Q: What does PBEsol give for C2NbTa [P4/mmm] (under 10 GPa)?
A: The cell volume per atom is 10.7 A^3/atom.